{"compound": "LiCa4B3N6", "space_group": "Im-3m, #229", "method": "r²SCAN", "hydrogenic donor binding energy [meV]": 42.7, "orbit radius of a donor electron in the hydrogenic model [angstrom]": 12.4, "static dielectric constant for point-charge screening": 13.5}
{"compound": "Zn4TeSe3", "space_group": "I-42m, #121", "method": "r2SCAN+rVV10", "hydrogenic donor binding energy [meV]": 18.9, "orbit radius of a donor electron in the hydrogenic model [angstrom]": 39.2, "static dielectric constant for point-charge screening": 9.7}
{"compound": "Ag3AsSe4", "space_group": "Pmn2_1, #31", "method": "r2SCAN+rVV10", "hydrogenic donor binding energy [meV]": 10.6, "orbit radius of a donor electron in the hydrogenic model [angstrom]": 51.8, "static dielectric constant for point-charge screening": 13.1}
{"compound": "BiS2", "space_group": "C2/m, #12", "method": "r2SCAN+rVV10", "hydrogenic donor binding energy [meV]": 4.7, "orbit radius of a donor electron in the hydrogenic model [angstrom]": 37.7, "static dielectric constant for point-charge screening": 42.3}
{"compound": "γ-In2Se3", "space_group": "P6_1, #169", "method": "r2SCAN+rVV10", "hydrogenic donor binding energy [meV]": 15.3, "orbit radius of a donor electron in the hydrogenic model [angstrom]": 38.9, "static dielectric constant for point-charge screening": 12.1}
{"compound": "TlInS2-III", "method": "r²SCAN", "hydrogenic donor binding energy [meV]": 4.6, "orbit radius of a donor electron in the hydrogenic model [angstrom]": 47.1, "static dielectric constant for point-charge screening": 33.6}
{"compound": "B4 MgS", "method": "r²SCAN", "hydrogenic donor binding energy [meV]": 110.3, "orbit radius of a donor electron in the hydrogenic model [angstrom]": 10.4, "static dielectric constant for point-charge screening": 6.3}
{"compound": "Sc4In2O9", "space_group": "P-3c1", "method": "r²SCAN", "hydrogenic donor binding energy [meV]": 35.0, "orbit radius of a donor electron in the hydrogenic model [angstrom]": 12.5, "static dielectric constant for point-charge screening": 16.3}
{"compound": "Na2InAlTe4", "space_group": "I-4", "method": "r2SCAN+rVV10", "hydrogenic donor binding energy [meV]": 55.6, "orbit radius of a donor electron in the hydrogenic model [angstrom]": 15.5, "static dielectric constant for point-charge screening": 8.4}
{"compound": "Zn5Se4S", "space_group": "I-4, #82", "method": "r2SCAN+rVV10", "hydrogenic donor binding energy [meV]": 23.5, "orbit radius of a donor electron in the hydrogenic model [angstrom]": 33.3, "static dielectric constant for point-charge screening": 9.2}
{"compound": "KSn2Se4", "space_group": "Cm, #8", "method": "r2SCAN+rVV10", "hydrogenic donor binding energy [meV]": 71.4, "orbit radius of a donor electron in the hydrogenic model [angstrom]": 7.9, "static dielectric constant for point-charge screening": 14.5}
{"compound": "ZnBeTe2", "space_group": "P-4m2, #115", "method": "r2SCAN+rVV10", "hydrogenic donor binding energy [meV]": 49.6, "orbit radius of a donor electron in the hydrogenic model [angstrom]": 15.4, "static dielectric constant for point-charge screening": 9.4}
{"compound": "Zn3BeS4", "space_group": "R3m, #160", "method": "r²SCAN", "hydrogenic donor binding energy [meV]": 49.0, "orbit radius of a donor electron in the hydrogenic model [angstrom]": 17.5, "static dielectric constant for point-charge screening": 8.4}
{"compound": "CuCdAlTe3", "space_group": "Cm", "method": "r2SCAN+rVV10", "hydrogenic donor binding energy [meV]": 15.9, "orbit radius of a donor electron in the hydrogenic model [angstrom]": 42.5, "static dielectric constant for point-charge screening": 10.6}
{"compound": "K2AuSb", "space_group": "Cmcm, #63", "method": "r2SCAN+rVV10", "hydrogenic donor binding energy [meV]": 49.2, "orbit radius of a donor electron in the hydrogenic model [angstrom]": 13.0, "static dielectric constant for point-charge screening": 11.5}
{"compound": "BaP2", "space_group": "P21/c", "method": "r²SCAN", "hydrogenic donor binding energy [meV]": 27.6, "orbit radius of a donor electron in the hydrogenic model [angstrom]": 14.0, "static dielectric constant for point-charge screening": 18.8}